DFT results

Ga3AsSb2 (Imm2) by MACE-MPA-0 (machine-learned potential) => lowest optical phonon at the zone centre (negative if imaginary) 57.32 cm⁻¹
HfZrO4 (Cmmm), +2.25% shear strain between [100] and [010] by PBE => lowest optical phonon at the zone centre (negative if imaginary) 106.4 cm⁻¹, mean electronic relative permittivity 4.868, long-wavelength refractive index (mean over directions) 2.206
HCrSe2 (Cmcm) by PET-OMat-S (machine-learned potential) => lowest optical phonon at the zone centre (negative if imaginary) -715.5 cm⁻¹
lithium nitride hydride (I4_1/a), (100) biaxial strain, ε = +2% by r2SCAN => lowest optical phonon at the zone centre (negative if imaginary) 171.1 cm⁻¹, mean electronic relative permittivity 4.622, long-wavelength refractive index (mean over directions) 2.150
ZrSi7C8 (P3m1) by r2SCAN => lowest optical phonon at the zone centre (negative if imaginary) -32.06 cm⁻¹
θ-CuGa2, (001) biaxial strain, ε = +4.5% by r2SCAN => lowest optical phonon at the zone centre (negative if imaginary) 82.33 cm⁻¹
Hf2ZrMoN4 (hafnium zirconium molybdenum nitride) (Pmm2) by MACE-MPA-0 (machine-learned potential) => lowest optical phonon at the zone centre (negative if imaginary) -64.36 cm⁻¹
InB4As5 (R3m) by SevenNet-l3i5 (machine-learned potential) (remark: doubtful: it relaxed to a cell whose proportions differ from the given one's by over 8%) => lowest optical phonon at the zone centre (negative if imaginary) 39.10 cm⁻¹